Calculated properties

compound  space group  system  theory  remark  formation energy with the Fermi level at midgap [eV]  q minimizing the formation energy E_f(q) at E_F = E_g/2 above the VBM [e]
YAG (Y₃Al₅O₁₂)  Ia3̄d  phosphorus in an interstitial position (Pᵢ), chemical potentials referenced to the elemental phases  rev-vdW-DF2 with HSE06 band edges  a lower state may be missing; an unsure finite-size correction; not checked against measurements  4.67  3
diamond-cubic Ge  -  substitutional potassium atom (K_Ge), chemical potentials referenced to the elemental phases  rev-vdW-DF2 with HSE06 band edges  an unsure finite-size correction; not converged with the cell's size; not checked against measurements  2.62  -1